{"compound": "orthorhombic perovskite potassium calcium fluoride", "system": "positive charge carriers (holes)", "method": "HSE06 + spin-orbit coupling", "remark": "The holes are so heavy that they may hop rather than move in bands, which the calculation assumes", "thermoelectric power at 300 K and a carrier density of 1e+18 cm⁻³ [μV K⁻¹]": 874, "thermoelectric power at 300 K and a carrier density of 1e+19 cm⁻³ [μV K⁻¹]": 676, "thermoelectric power at 300 K and a carrier density of 1e+20 cm⁻³ [μV K⁻¹]": 478, "thermoelectric power at 300 K and a carrier density of 1e+21 cm⁻³ [μV K⁻¹]": 280}
{"compound": "Mn4Ta2O9", "space_group": "P-3c1", "system": "at 300 K", "method": "r2SCAN+U", "a-axis lattice thermal conductivity of a single 100 nm grain [W/(m·K)]": 2.9, "lattice thermal conductivity along the b axis within a single 100 nm grain [W/(m·K)]": 2.9, "κ_L along c in a single 100 nm grain [W/(m·K)]": 3.1}